r²SCAN+rVV10 run on α-cristobalite SiO2(101) with 4.9 single silanols per nm², C atom (in C2H7Cl2HfN2; bonded to 3 H and N; one of 2 alike) of the adsorbed product of the step O-HfCl3* + Me2NNH2 → O-HfCl2(NHNMe2)* + HCl (earlier: HfCl4 binds at O-H and loses Cl as HCl), coverage 0.61 per nm² (remark: the product may have lower forms) finished: smallest bonded C–H distance = 1.09 angstrom, d_max(C–H) = 1.10 angstrom, C-N bond distance = 1.47 angstrom, Δz above the uppermost heavy atom of the adsorbate-free surface = 1.6 angstrom
r²SCAN+rVV10 run on bare monoclinic HfO2(001), C atom (bonded to 3 H and N; one of 6 alike) of intact adsorbed HfCp(NMe2)3, coverage 0.95 per nm² (remark: the surface is metastable, as it has a lower form; partly dissociated, with a bond stretched by over 18%; a bond of the surface opens) finished: smallest bonded C–H distance = 1.08 angstrom, d_max(C–H) = 1.10 angstrom, C-N bond distance = 1.46 angstrom, Δz above the uppermost heavy atom of the adsorbate-free surface = 4.5 angstrom